DFT results

With r²SCAN, we obtain for the β-Ga2O3 (311) twin boundary (remark: a lower structure may exist) a d_min(Ga-Ga) of 2.91 Å, a shortest Ga-O distance of 1.80 Å and a d_min(O-O) of 2.49 Å.